First-principles data

When the protonolysis reaction Nb(OH)2F3(g) + H2O(g) → Nb(OH)3F2(g) + HF(g) is calculated with ωB97X-D3(BJ), the distance between the Nb and F atoms of the reacting bond in the first reactant is 1.90 Å, the Mayer bond order in reactant 1 of the Nb–F bond involved in the reaction is 0.86, the Hirshfeld atomic charge on niobium in reactant 1 is 1.10 e, the separation between the H and O atoms of the second reactant's reacting bond is 0.96 Å and the Mayer bond order of the reacting H-O bond in the second reactant is 1.00.
When the NbH2F3 + H2 → NbH3F2 + HF protolysis transition state in the gas phase (via the spin-singlet route) is calculated with ωB97X-D3(BJ), the distance between the Nb and F atoms of the bond being broken is 2.17 Å, the breaking-bond Nb-F MBO is 0.41, the scissile H–H bond length is 1.05 Å, the H-H Mayer bond order (breaking bond) is 0.34, the r_Nb–H (forming bond) is 1.87 Å and the Mayer bond order of the developing niobium–hydrogen bond is 0.61.